First-principles data

The hop of a single Mo impurity into an adjacent Ru vacancy in ruthenium metal (Ru) in P6<sub>3</sub>/mmc (jump distance 2.64 Å, fractional displacement (0.33, 0.67, 0.5)) was studied in LAK + a wind-force scattering model (remark: the same calculation in r2SCAN missed its lab check; its sign is often wrong in transition metals), where its electron-wind parameter K = ρZ_wind for I ∥ jump vector, counted negative when the wind drives the atom along the electron flow equals 175 μΩ·cm.
Within RPBE + a wind-force scattering model, a single Si self-diffusion hop by the vacancy mechanism in titanium disilicide (TiSi<sub>2</sub>) in Cmcm (migration path of length 3.13 Å and fractional vector [0.5, -0.19, 0], initial site Si 4c with closest neighbor Si at 2.38 Å, final site Si 4c with closest neighbor Si at 2.51 Å) (remark: the same calculation in r2SCAN missed its lab check; the scattering model may not suit this case; its sign is often wrong in transition metals) is found to have an electron-wind parameter K = ρZ_wind for I ∥ jump vector, counted negative when the wind drives the atom along the electron flow of -113 μΩ·cm.
Within PBEsol + a wind-force scattering model, the hop of a single Sn impurity into an adjacent Ag vacancy in elemental silver (Ag) in Fm-3m (jump distance 2.9 Å, fractional displacement (0, 0.5, 0.5)) (remark: the same calculation in r2SCAN missed its lab check) is found to have an electron-wind parameter K = ρZ_wind for I ∥ jump vector, counted negative when the wind drives the atom along the electron flow of -375 μΩ·cm.
Within LAK + a wind-force scattering model, the jump of one solute Ti atom into a neighboring W vacancy in W in Im-3m (2.74 Å jump with fractional vector 0.5, 0.5, 0.5) (remark: the same calculation in r2SCAN missed its lab check; the calculated sign isn't robust; its sign is often wrong in transition metals) is found to have an electron-wind parameter K = ρZ_wind for I ∥ jump vector, counted negative when the wind drives the atom along the electron flow of 17 μΩ·cm.
A single Al self-diffusion hop by the vacancy mechanism in Al3 Y1 in P6<sub>3</sub>/mmc (jump distance 2.78 Å, fractional displacement (0.14, -0.14, 0.5)) was studied in LAK + a wind-force scattering model (remark: the same calculation in r2SCAN missed its lab check; its sign is often wrong in transition metals), where its electron-wind parameter K = ρZ_wind for I ∥ jump vector, counted negative when the wind drives the atom along the electron flow equals -207 μΩ·cm.
A single Si self-diffusion hop by the vacancy mechanism in calcium disilicide (CaSi<sub>2</sub>) in R-3m (2.43 Å hop between symmetry-equivalent Si sites (Wyckoff 6c, shortest bond Si–Si 2.43 Å), jump vector (-0.33, 0.33, -0.03) in fractional coordinates) was studied in RPBE + a wind-force scattering model (remark: the same calculation in r2SCAN missed its lab check; the scattering model may not suit this case; may be far off, as the crystal has few carriers), where its electron-wind parameter K = ρZ_wind for I ∥ jump vector, counted negative when the wind drives the atom along the electron flow equals -184 μΩ·cm.
Within r2SCAN + a wind-force scattering model, the hop of a single Ta impurity into an adjacent Au vacancy in gold (Au) in Fm-3m (jump distance 2.92 Å, fractional displacement (0, 0.5, 0.5)) (remark: this method missed its lab check; may depend on the cell's size) is found to have an electron-wind parameter K = ρZ_wind for I ∥ jump vector, counted negative when the wind drives the atom along the electron flow of -691 μΩ·cm.
Within r2SCAN + a wind-force scattering model, the jump of one host Al atom into a neighboring Al vacancy in Al2Ti in Cmmm (2.71 Å jump with fractional vector 0.5, -0.15, 0, from the 4j Al site to an equivalent one, with the a axis shorter than b) (remark: this method missed its lab check; the scattering model may not suit this case; its sign is often wrong in transition metals) is found to have an electron-wind parameter K = ρZ_wind for I ∥ jump vector, counted negative when the wind drives the atom along the electron flow of 32 μΩ·cm, an electromigration wind-force coefficient K, Z*<sub>wind</sub> × ρ, with j ∥ a (negative = force in the direction of electron flow) of 77 μΩ·cm and an electron-wind force coefficient K, Z<sub>wind</sub> × ρ, b-axis current (minus sign means driven along the electron flow) of -18 μΩ·cm.
A single Ta self-diffusion hop by the vacancy mechanism in tantalum disilicide (TaSi<sub>2</sub>) in P6<sub>2</sub>22 (jump distance 3.24 Å, fractional displacement (0.5, 0, -0.33)) was studied in PBEsol + a wind-force scattering model (remark: the same calculation in r2SCAN missed its lab check; its sign is often wrong in transition metals), where its electron-wind parameter K = ρZ_wind for I ∥ jump vector, counted negative when the wind drives the atom along the electron flow equals -400 μΩ·cm.
Within RPBE + a wind-force scattering model, a single Zr self-diffusion hop by the vacancy mechanism in zirconium disilicide (ZrSi<sub>2</sub>) in Cmcm (jump distance 3.64 Å, fractional displacement (0, -0.21, -0.5)) (remark: the same calculation in r2SCAN missed its lab check; another atom leaves its site on the way; its sign is often wrong in transition metals) is found to have an electron-wind parameter K = ρZ_wind for I ∥ jump vector, counted negative when the wind drives the atom along the electron flow of 148 μΩ·cm.
The hop of a single Ru impurity into an adjacent Rh vacancy in metallic rhodium (Rh) in Fm-3m (jump distance 2.69 Å, fractional displacement (0, 0.5, 0.5)) was studied in RPBE + a wind-force scattering model (remark: the same calculation in r2SCAN missed its lab check; not relaxed in its magnetic state; its sign is often wrong in transition metals), where its electron-wind parameter K = ρZ_wind for I ∥ jump vector, counted negative when the wind drives the atom along the electron flow equals 49 μΩ·cm.
A single Si self-diffusion hop by the vacancy mechanism in rhodium monosilicide (RhSi) in Pnma (jump distance 3.71 Å, fractional displacement (-0.5, 0, -0.39)) was studied in r2SCAN + a wind-force scattering model (remark: this method missed its lab check; may be far off, as the crystal has few carriers; the calculated sign isn't robust; its sign is often wrong in transition metals), where its electron-wind parameter K = ρZ_wind for I ∥ jump vector, counted negative when the wind drives the atom along the electron flow equals -74 μΩ·cm, its electromigration wind-force coefficient K, Z*<sub>wind</sub> × ρ, with j ∥ a (negative = force in the direction of electron flow) equals -689 μΩ·cm and its K (= ρ·Z<sub>wind</sub>, j ∥ c, negative along the electron flow) equals 709 μΩ·cm.